r2SCAN meta-GGA run on Zr6ON2 [P-31m] finished: magnetic moment per atom = 0.00 μB per atom
r2SCAN meta-GGA run on Sc2S [P-3m1] finished: magnetic moment per atom = 0.00 μB per atom
r2SCAN meta-GGA run on Sc4FeAl3 [P4/mmm] (remark: the magnetic order is undecided) finished: magnetic moment per atom = 0.12 μB per atom
r2SCAN+rVV10 run on hcp Zn [P63/mmc] finished: magnetic moment per atom = 0.00 μB per atom
HSE06 hybrid DFT run on ε-Lu2S3 finished: magnetic moment per atom = 0.00 μB per atom
r2SCAN+rVV10 run on CoSn2 [I4/mcm] finished: magnetic moment per atom = 0.00 μB per atom
r2SCAN+rVV10 run on Na10SrSn12 [I-43m] finished: magnetic moment per atom = 0.00 μB per atom
r2SCAN+rVV10 run on NaYP4O12 [Cc] finished: magnetic moment per atom = 0.00 μB per atom
r2SCAN meta-GGA run on Pd5ZnAs [P4/mmm] finished: magnetic moment per atom = 0.00 μB per atom
r2SCAN meta-GGA run on ordered Ba0.5Sr0.5O [R-3m] finished: magnetic moment per atom = 0.00 μB per atom
DFT (PBEsol) run on Mn2Co3Si [P63/mmc] finished: magnetic moment per atom = 0.00 μB per atom
r2SCAN meta-GGA run on trirutile NiTa2O6 finished: magnetic moment per atom = 0.00 μB per atom